Q: What does HSE give for SnCdS2 (P3m1) (on the lattice of SnHgS2) (remark: doubtful: it relaxed to a cell whose proportions differ from the given one's by over 8%)?
A: The calculated E_gap is 0.00 eV.

Task: estimate the HSE result for Pd4Ga (Cmmm).
Answer: calculated E_gap 0.00 eV

Task: estimate the r2SCAN+SOC result for SnNbS3Se (#156).
Answer: calculated E_gap 0.00 eV

Task: estimate the r2SCANh+SOC result for CsICl2 (#194) (on the lattice of RbICl2).
Answer: calculated E_gap 3.10 eV

Q: What does HSEsol give for TiSTe (#164) (-1.5% biaxial strain in the (0001) plane)?
A: The calculated E_gap is 0.00 eV.

Task: estimate the r2SCAN+D3(BJ)-ATM result for ZrTiGe2O8 (#21).
Answer: calculated E_gap 3.19 eV

Task: estimate the revPBE0 result for ZrNH (F-43m).
Answer: calculated E_gap 3.45 eV

Q: What does HSE give for BaAu2SiSe2Te2 (#5) (on the lattice of BaAg2SiSe2Te2)?
A: The calculated E_gap is 0.91 eV.

Q: What does evGW@r2SCAN give for InGa2AlSb4 (#111)?
A: The calculated E_gap is 0.92 eV.

Q: What does optB86b-vdW give for YScAg4 (#12)?
A: The calculated E_gap is 0.00 eV.

Q: What does M06 give for BaAgP (#187)?
A: The calculated E_gap is 1.38 eV.

Task: estimate the PBEsol+D3(BJ) result for GaB7N8 (#156).
Answer: calculated E_gap 4.75 eV

Task: estimate the HISS result for VGeO4 (#82) (-2% uniaxial strain along [001]).
Answer: calculated E_gap 3.99 eV

Task: estimate the WC result for InAl2P3 (I-4m2) (+3% uniaxial strain along [001]).
Answer: calculated E_gap 1.34 eV

Task: estimate the mBEEF result for Zr3MoRh2 (#123).
Answer: calculated E_gap 0.00 eV

Task: estimate the rVV10 result for GeSn3S7Se (P3m1) (on the lattice of HfSn3S7Se).
Answer: calculated E_gap 0.24 eV

Task: estimate the HSE06+D3 result for NO2 (P-1).
Answer: calculated E_gap 4.30 eV

Q: What does DD-r2SCANH give for BaZrAs2O8 (C2/m)?
A: The calculated E_gap is 7.45 eV.

Task: estimate the evGW0@PBEsol result for Cs2AlH5 (P4/mmm).
Answer: calculated E_gap 4.44 eV

Q: What does LDA (VWN) give for WCu2Al (P4mm)?
A: The calculated E_gap is 0.00 eV.

Q: What does HSE give for ZrNi2Si2 (#139) (+2.4% biaxial strain in the (001) plane)?
A: The calculated E_gap is 0.00 eV.

Q: What does rVV10 give for YHCl2 (#194) (on the lattice of LaHCl2)?
A: The calculated E_gap is 3.54 eV.

Q: What does PBEsol+SOC give for RhCo2Al3 (#123)?
A: The calculated E_gap is 0.00 eV.

Q: What does HSE give for Hf2N2Se (Immm)?
A: The calculated E_gap is 2.89 eV.